We ran rev-vdW-DF2 on an ordered monolayer of the carboxylic acid C5H10O2 (R-COOH → RCOO* + H*, R = butyl, H* on a surface anion) on bare monoclinic HfO2(-111) (remark: not checked against measurements; a small difference, which magnifies errors) and found that its reaction energy per added molecule (on going from 2.29 to 4.58 per nm², negative if favourable) is -1.7 eV. We ran r2SCAN+rVV10 on the reaction Ta-O + NH3 → Ta-NH2 + H-O of one molecule with one Ta-O bond in Ta2O5 in non-crystalline form (single representative site, r(Ta–O) = 2.07 Å, 6 O on the target Ta, 3 Ta on the leaving O, angles to the bond 106°/106°, before the molecule is introduced) (remark: a learned potential made the glass) and found that its Bader charge of the attacked Ta is 2.95 e and its Bader charge of the leaving O is -1.24 e.